When Ga₂VI₈ [C2/m] is calculated with r2SCAN+U+rVV10 shifted to the HSE06 gap, the calculated absorption threshold measured from the band-gap energy is 0.49 eV, the threshold energy for direct absorption of 10 per micrometer is 3.67 eV, the α_direct at λ = 589 nm is 0.00 per μm and the maximum theoretical PV efficiency for a 0.5-micrometer-thick absorber (direct absorption only) is 5.1 %.
When LiV2(PO4)3 [P21/c] is calculated with r2SCAN+U shifted to the HSE06 gap, the calculated absorption threshold measured from the band-gap energy is 0.05 eV, the threshold energy for direct absorption of 10 per micrometer is 3.07 eV, the α_direct at λ = 589 nm is 0.00 per μm and the maximum theoretical PV efficiency for a 0.5-micrometer-thick absorber (direct absorption only) is 7.8 %.
When IrSbS₄ [C2/m] is calculated with r2SCAN+rVV10 shifted to the HSE06 gap, the calculated absorption threshold measured from the band-gap energy is 0.40 eV, the threshold energy for direct absorption of 10 per micrometer is 2.43 eV, the α_direct at λ = 589 nm is 0.038 per μm and the maximum theoretical PV efficiency for a 0.5-micrometer-thick absorber (direct absorption only) is 14.9 %.
When ordered Cs₀.₅Rb₀.₅Cl₃ [P2/m] is calculated with r2SCAN+rVV10 shifted to the HSE06 gap, the calculated absorption threshold measured from the band-gap energy is 0.12 eV, the threshold energy for direct absorption of 10 per micrometer is 3.98 eV, the α_direct at λ = 589 nm is 0.00 per μm and the maximum theoretical PV efficiency for a 0.5-micrometer-thick absorber (direct absorption only) is 0.2 %.